First-principles data

crystal	case	theory	shortest bond length between an Ti atom of the adsorbate and an Al atom of the surface [angstrom]	shortest bond length between an O atom of the adsorbate and an Al atom of the surface [angstrom]	largest change in Ti-O bond length on adsorption [angstrom]	largest change in C-O bond length on adsorption [angstrom]
Ti(OiPr)4 adsorbed on bare Al(111)	adsorbed as the whole molecule, 0.69 per square nanometre	r2SCAN+rVV10	2.98	1.85	0.276	0.045